[HSE06] ZnAcSbO₅ in No. 15: calculated smallest direct band-gap energy E_g,dir = 4.02 eV, calculated E_gap with SO coupling = 4.00 eV, calculated direct band gap with SOC = 4.00 eV